[optB88-vdW//rev-vdW-DF2] cleavage of SiH₂Cl₂* into SiH₂Cl* + Cl* on a TaSi₂(101̄2) slab terminated by Si and pre-covered by 3.9 N(CH₃)₂ per nm², 1.53 nm² cell (remark: the same calculation in rev-vdW-DF2 missed its lab check on clean surfaces' barriers; the layer rearranges into a higher form than its reference, and a lower one may exist; further bonds break past the saddle): reverse reaction barrier with respect to separately adsorbed products = 1.18 eV, transition-state energy relative to the gas-phase reactant = 0.48 eV